DFT results

With PET-OMat, on slabs that it relaxed and DFT didn't, we obtain for Lu₂Co₂I (space group No. 187) (face: (0 0 1)) a ⟨γ⟩_Wulff (MLIP-only slab relaxation) of 0.30 J/m2, an area fraction of the dominant facet family in the Wulff shape (slabs relaxed by MLIP only) of 78 %, a Wulff shape flatness (slabs relaxed with an MLIP only) of 8.06, a Wulff shape elongation (slabs relaxed with an MLIP only) of 1, a Wulff shape sphericity from slabs relaxed only with a machine-learned potential of 0.50 and a Wulff-shape A_{001}/A_total (MLFF-only slab relaxation) of 78 %.
Calculations on CsCl-type LiPb (face: (1 0 0)) with PET-OMat, on slabs that it relaxed and DFT didn't yield a ⟨γ⟩_Wulff (MLIP-only slab relaxation) of 0.41 J/m2, an area fraction of the dominant facet family in the Wulff shape (slabs relaxed by MLIP only) of 78 %, a Wulff shape flatness (slabs relaxed with an MLIP only) of 1, a Wulff shape elongation (slabs relaxed with an MLIP only) of 1, a Wulff shape sphericity from slabs relaxed only with a machine-learned potential of 0.94 and a Wulff-shape A_{100}/A_total (MLFF-only slab relaxation) of 7 %.